crystal; case; theory; remark; weakest principal phosphorus-31 hyperfine coupling [MHz]; ³¹P A-tensor principal component of second-largest magnitude [MHz]; ³¹P A-tensor principal component of greatest magnitude [MHz]
gallium phosphide; Zn_Ga–Mg_Ga pair, charge -1, spin 1/2, about Cs symmetry, nucleus: P with 2 Ga at 2.32 Å, 1 Zn at 2.36 Å and 1 Mg at 2.52 Å, with the most spin; HSE06; "probably depends on the cell's size; the isotropic part lacks core polarization"; -54.6; -56.9; 295